{"formula": "a shorted capacitor of polar (Pca21) Hf0.5Zr0.5O2 (001) between W(110) electrodes", "case": "8 cation planes thick, ordered alloy, bcc W strained to fit the film, abrupt single-domain model, polarization counted from cubic fluorite, with Al in place of all the outermost cations and 1/2 O removed for each outermost cation at its top interface", "xc": "PBEsol on r2SCAN+rVV10 geometries", "remark": "not checked against measurements; such voltages were far off in lab checks, mostly with the wrong sign", "built-in voltage Vbi (top minus bottom electron barrier, D = 0) [V]": 0.16}
{"formula": "Mo/o-Hf0.5Zr0.5O2/Mo stack in short circuit ((001)-oriented Pca2_1 film, (110)-oriented metal)", "case": "single-domain ordered alloy 8 cation planes thick, atomically sharp interfaces, body-centered cubic molybdenum strained to the film, polarization measured from cubic fluorite, top contact with 1/2 additional fluorine atoms per outermost cation", "xc": "RPBE on r2SCAN+rVV10 geometries", "remark": "not checked against measurements; such voltages were far off in lab checks, mostly with the wrong sign", "built-in voltage Vbi (top minus bottom electron barrier, D = 0) [V]": -0.01}
{"formula": "Ru/o-Hf0.5Zr0.5O2/Ru stack in short circuit ((111)-oriented Pca2_1 film, (0001)-oriented metal)", "case": "6 cation planes thick, ordered alloy, hcp Ru strained to fit the film, abrupt single-domain model, polarization counted from cubic fluorite, with 1 O added for each outermost cation at its top interface", "xc": "LDA on r2SCAN+rVV10 geometries", "remark": "not checked against measurements; such voltages were far off in lab checks, mostly with the wrong sign", "built-in voltage Vbi (top minus bottom electron barrier, D = 0) [V]": 0.55}
{"formula": "wurtzite Al0.67Sc0.33N(0001) thin-film capacitor with its top and bottom Al(111) electrodes shorted together", "case": "8 cation planes thick, ordered alloy with zigzag chains of the rarer cation, fcc Al strained to fit the film, abrupt single-domain model, with 1/3 N added for each outermost cation at its top interface", "xc": "TASK on r2SCAN+rVV10 geometries", "remark": "not checked against measurements; an electrode reconstructed; such voltages were far off in lab checks, mostly with the wrong sign", "built-in voltage Vbi (top minus bottom electron barrier, D = 0) [V]": -0.16}
{"formula": "wurtzite Al0.67Sc0.33N(0001) thin-film capacitor with its top and bottom Pt(111) electrodes shorted together", "case": "8 cation planes thick, ordered alloy with zigzag chains of the rarer cation, fcc Pt strained to fit the film, abrupt single-domain model, with 1/3 H added for each outermost cation at its top interface", "xc": "RPBE on r2SCAN+rVV10 geometries", "remark": "not checked against measurements; such voltages were far off in lab checks, mostly with the wrong sign", "built-in voltage Vbi (top minus bottom electron barrier, D = 0) [V]": 0.04}